We ran r2SCAN on La5YAg6 (Cmmm) and found that its La 5d projected DOS at the Fermi level (states/eV per La atom) is 1.12, its La 4f projected DOS at the Fermi level (states/eV per La atom) is 0.12, its Y 4d projected DOS at the Fermi level (states/eV per Y atom) is 0.80 and its Ag 4d projected DOS at the Fermi level (states/eV per Ag atom) is 0.066. When tetragonal Y₂TaNbGe₂ (P4̄m2) is calculated with r2SCAN, the Y 4d projected DOS at the Fermi level (states/eV per Y atom) is 0.35, the Ta 5d projected DOS at the Fermi level (states/eV per Ta atom) is 0.44, the Nb 4d projected DOS at the Fermi level (states/eV per Nb atom) is 0.42, the Ge 4s projected DOS at the Fermi level (states/eV per Ge atom) is 0.005 and the Ge 4p projected DOS at the Fermi level (states/eV per Ge atom) is 0.060.